formula; case; functional; remark; result
H-terminated Si(110) (one H per surface Si atom); "etch step (*Si)SiF3 + HF(g) → *SiH + SiF4(g) (HF breaking the last Si-Si back bond; once the site has reacted with 2 HF), 1.25 nm² supercell"; RPBE//r2SCAN+rVV10; r2SCAN+rVV10 missed its lab check on barriers; "intrinsic activation barrier (referenced to the adsorbed reactants) 1.81 eV; E(TS) − E(separated reactants) 1.79 eV"
non-crystalline SiO2 with 4.1 surface OH groups per square nanometer; reaction O-H* + AlCl3 → O-AlCl2* + HCl, 1.45 nm² surface unit cell; rev-vdW-DF2//r2SCAN+rVV10; "r2SCAN+rVV10 missed its lab check on barriers; one patch of a glass that a learned potential made; the adsorbed and transition states count from slightly different forms of the surface; the slab has a lower form"; ΔE‡ (from the adsorbed state) 0.69 eV
AlN(0001), with NH2 on three in four of the top Al atoms and NH3 on the rest; reaction N-H* + MoO2(acac)2 → N-MoO(OH)(acac)2* (MoO2(acac)2 = bis(acetylacetonato)dioxomolybdenum), 1.00 nm² cell; rev-vdW-DF2//r2SCAN+rVV10; "r2SCAN+rVV10 missed its lab check on barriers; a higher saddle may lie on the way; crowded by its periodic images; other bonds change too; the polar slab has an unscreened field"; "ΔE‡ (from the adsorbed state) 1.29 eV; apparent barrier (transition state vs. separated reactants) 0.40 eV"
Cu2O(100) with 5.6 bridging OH per nm² (a model of copper's native oxide); "reaction C5H7O2* + H2 → Hacac + H* at a full inhibitor layer of acetylacetone (enol) (bound by Hacac + OH* → C5H7O2* + H2O; 2.8 per nm²), 1.43 nm² cell"; r2SCAN+rVV10; "this method missed its lab check on layers' densities and losses; a higher saddle may lie on the way"; "ΔE‡ (from the adsorbed state) 1.02 eV; apparent barrier (transition state vs. separated reactants) 0.98 eV"
TiN(111), with a full layer of O in the places of the next N, and H on one O in three, carrying the product of O-H* + RuCp2 → O-Ru(C5H5)* + CpH; reaction Ru(C5H5)* + H2 → RuH(C5H5)* + H* (with that H on an atom that held the fragment), 0.93 nm² surface unit cell; rev-vdW-DF2//r2SCAN+rVV10; not checked against measurements; "ΔE‡ (from the adsorbed state) 0.75 eV; apparent barrier (transition state vs. separated reactants) 0.64 eV; reaction energy before product desorption, relative to the separated reactants 0.47 eV"
clean Si0.5Ge0.5(001)-(2×1) strained to Si (−2.0%); reaction Si2H6(g) → Si2H5* + H* (dissociative adsorption) at the two atoms of one dimer (bare Si and bare Si), surface cell area 2.36 nm²; RPBE//r2SCAN+rVV10; "r2SCAN+rVV10 missed its lab check on barriers; one random arrangement of the alloy"; "transition-state energy relative to the adsorbed state 0.29 eV; apparent activation energy (TS relative to the separated reactants) 0.39 eV; activation energy for the back reaction 1.89 eV; overall energy barrier (largest rise from any state to a later one) 0.39 eV"
β-Si3N4(0001) with 6.0 NH2 and 6.0 NH per nm²; "reaction N-AlCl2* + NH3 → N-AlCl(NH2)* + HCl (co-reactant's ligand exchange; following N-H* + AlCl3 → N-AlCl2* + HCl; the grafted Al is bonded to one N and two NH2 of the surface), 1.50 nm² cell"; RPBE//r2SCAN+rVV10; r2SCAN+rVV10 missed its lab check on barriers; "reaction barrier starting from an intermediate, E_act 0.88 eV; apparent activation energy (TS relative to the separated reactants) 0.83 eV; backward barrier from an intermediate 0.92 eV; overall activation energy, largest rise from any state to a later one, with desorption included 1.37 eV"
Ru(0001) with a 0.25 ML p(2×2) O overlayer in hcp hollow sites; reaction MoO2Cl2 → MoO2Cl* + Cl* (dissociative adsorption), surface cell area 1.01 nm²; r2SCAN+rVV10; "this method missed its lab check on barriers; a barrierless path may exist; the path was followed in a higher electronic state"; "transition-state energy relative to the adsorbed state 0.37 eV; apparent activation energy (TS relative to the separated reactants) -2.13 eV; activation energy for the back reaction 0.37 eV"
otherwise H-covered GaN(0001); reaction NH2* + H* → NH3(g) (recombinative desorption) at two neighbouring top atoms (Sc-NH2 and Ga-H), H on three top atoms in four, 1.05 nm² cell; rev-vdW-DF2//r2SCAN+rVV10; "r2SCAN+rVV10 missed its lab check on barriers; the surface rearranged as it relaxed"; "energy barrier 1.96 eV; reverse activation barrier measured from the adsorbed final state 0.64 eV; overall activation energy, largest rise from any state to a later one, with desorption included 2.75 eV"
non-crystalline Al2O3 with 7.2 surface OH groups per square nanometer; reaction phenol → OPh* + H* (by O-H scission), 1.11 nm² surface unit cell; optB88-vdW//r2SCAN+rVV10; "r2SCAN+rVV10 missed its lab check on barriers; a lower path may exist; includes a surface proton's move; one patch of a glass that a learned potential made; the slab has a lower form"; ΔE‡ (from the adsorbed state) 0.81 eV
GaN(000-1) with adsorbed H; "reaction In(CH3)3(g) + H* → In(CH3)2* + CH4(g) (exchange with a surface group; the molecule's C atom bonds to the surface group's H atom, and the rest of the molecule stays on the surface) at a surface N atom, three out of four top-layer atoms carry H, 1.05 nm² simulation cell"; ωB97M-V//r2SCAN+rVV10; not checked against measurements; "transition-state energy relative to the adsorbed state 1.59 eV; apparent activation energy (TS relative to the separated reactants) -0.28 eV; reverse activation barrier measured from the adsorbed final state 1.22 eV"
clean Ge(001) 2×1; reaction Sn (adatom) + Ge (top layer) → Sn (top layer) + Ge (adatom) (an adatom's exchange into the top layer), surface cell area 2.56 nm²; rev-vdW-DF2//r2SCAN+rVV10; "not checked against measurements; its electronic state is in doubt"; "energy barrier 0.60 eV; activation energy for the back reaction 0.34 eV"
bare m-WO3(001) surface; etch step CH3F(g) → CH3 (on 1 O) + F (on 1 W) (CH3F breaking its C-F bond), surface unit cell of 1.08 nm²; ωB97M-V//r2SCAN+rVV10; not checked against measurements; "ΔE‡ relative to the adsorbed state 1.92 eV; energy of the transition state relative to the isolated reactants 1.16 eV; energy barrier for the back reaction 1.85 eV"
model Ru native oxide: disordered RuO2 overlayer on Ru(0001), 3.8 OH per nm²; reaction O-H* + WF6 → O-WF5* + HF, 1.57 nm² surface unit cell; RPBE//r2SCAN+rVV10; "r2SCAN+rVV10 missed its lab check on barriers; a lower path may exist; includes a rearrangement of the surface; its electronic state is in doubt; one patch of a glass that a learned potential made"; ΔE‡ (from the adsorbed state) 0.51 eV
Y2Si2O7 in non-crystalline form; reaction Y-O + H2O → Y-OH + H-O of one molecule with one Y-O bond, reaction at one typical 2.37 Å bond, where the attacked Y has 7 O ligands and the departing O binds 1 Si and 2 Y at 87° and 129° to that bond; rev-vdW-DF2 on r2SCAN+rVV10 geometries; "barely checked against measurements; a learned potential made the glass; other bonds change too; probably about 0.2 eV too low, to judge by coupled cluster on molecules; the search is unsure in glasses with a metal; next to no barrier is left with zero-point energy; the attacked bond doesn't fully break"; transition-state energy above the molecule's lowest state beside the bond 0.05 eV
clean Mo(110); "reaction C2H5S* → C2H4 + SH* at a full inhibitor layer of ethanethiol (bound by EtSH → C2H5S* + ½ H2; 5.9 per nm²), 1.54 nm² surface unit cell"; optB88-vdW//r2SCAN+rVV10; r2SCAN+rVV10 missed its lab check on layers' densities and losses; "energy barrier 1.32 eV; ΔE_rxn to the adsorbed products 1.04 eV; overall reaction energy to the desorbed, non-interacting products 1.38 eV; product desorption energy 0.33 eV"
Si44N62H26 supercell representing amorphous SiN:H with 20 at% H; reaction Si-N + H2O → Si-OH + H-N of one molecule with one Si-N bond, at the bond with the lowest TS energy found; r2SCAN on r2SCAN+rVV10 geometries; "barely checked against measurements; the glass is a bond-switching model; probably about 0.2 eV too low, to judge by coupled cluster on molecules"; transition-state energy above the molecule's lowest state beside the bond 0.64 eV
clean W(110); "reaction Si(nBu)(OH)3 → C4H11O3Si* + H* (by O-H scission; Si(nBu)(OH)3 = butyltrihydroxysilane), 1.13 nm² surface unit cell"; optB88-vdW//r2SCAN+rVV10; "r2SCAN+rVV10 missed its lab check on barriers; the adsorbed molecule has a nearly broken bond"; ΔE‡ (from the adsorbed state) 0.55 eV
ZnF2(110) facet; ligand transfer F* + Si(CH3)4 → CH3* + SiF(CH3)3, which hands CH3 to a top Zn atom (originally bonded to 5 F), surface unit cell of 1.65 nm²; r2SCAN+rVV10; this method missed its lab check on barriers; "ΔE‡ relative to the adsorbed state 1.79 eV; energy of the transition state relative to the isolated reactants 0.78 eV; reverse reaction barrier with the products still adsorbed 1.34 eV; overall energy barrier, desorption included (largest energy rise from any state to any later state) 1.79 eV"
4H-SiC(0001), with one OH on each top Si atom; reaction O-H* + HfCl4 → O-HfCl3* + HCl (first ligand exchange), 0.98 nm² cell; rev-vdW-DF2//r2SCAN+rVV10; "r2SCAN+rVV10 missed its lab check on barriers; on the hexagonally stacked one of this polytype's two terraces"; "transition-state energy relative to the adsorbed state 0.25 eV; apparent activation energy (TS relative to the separated reactants) -0.59 eV; reverse activation barrier measured from the adsorbed final state 0.61 eV; overall activation energy, largest rise from any state to a later one, with desorption included 0.35 eV"
amorphous TiO2; reaction Ti-O + H2O → Ti-OH + H-O of one molecule with one Ti-O bond, at one 2.02 Å bond picked as typical, with the attacked Ti bonded to 6 O, and the leaving O to 3 Ti at angles of 101° and 138° to the bond; r2SCAN on r2SCAN+rVV10 geometries; "barely checked against measurements; a learned potential made the glass; other bonds change too; probably about 0.2 eV too low, to judge by coupled cluster on molecules; the search is unsure in glasses with a metal; includes the molecule's move from another atom, where it may react more easily; the attacked bond doesn't fully break; a higher saddle may lie on the way"; transition-state energy above the molecule's lowest state beside the bond 0.47 eV
H-covered Ge(110); "reaction BCl3(g) + H* → BCl2* + HCl(g) (exchange with a surface group; the two bonds swap partners) at a surface Ge atom, surface cell area 1.36 nm²"; rev-vdW-DF2//r2SCAN+rVV10; not checked against measurements; "transition-state energy relative to the adsorbed state 1.60 eV; apparent activation energy (TS relative to the separated reactants) 1.33 eV; reverse activation barrier measured from the adsorbed final state 0.77 eV; overall activation energy, largest rise from any state to a later one, with desorption included 1.60 eV"
hydroxylated wz-ZnO(0001) slab with a bridging OH surface density of 5.6 nm⁻²; reaction O-H* + SiMe3(NMe2) → O-SiMe3* + HNMe2 (SiMe3(NMe2) = (dimethylamino)trimethylsilane), 1.08 nm² surface unit cell; HSE06-D3(BJ)//r2SCAN+rVV10; "r2SCAN+rVV10 missed its lab check on barriers; a lower path may exist; includes a rearrangement of the surface; the polar slab has an unscreened field"; ΔE‡ (from the adsorbed state) 0.94 eV
amorphous HfO2 (6.7 F nm⁻²); ligand transfer F* + HI → I* + HF, which hands I to a top Hf atom (originally bonded to 5 F and 1 O), surface unit cell of 1.19 nm²; r2SCAN+rVV10; "this method missed its lab check on barriers; one patch of a glass that a learned potential made; the barrier may be largely the molecule's release from another site; the products lie above the transition state; the saddle covers only part of the step; the surface is metastable, as it has a lower form"; "ΔE‡ relative to the adsorbed state 0.71 eV; energy of the transition state relative to the isolated reactants 0.10 eV; overall energy barrier, desorption included (largest energy rise from any state to any later state) 0.89 eV"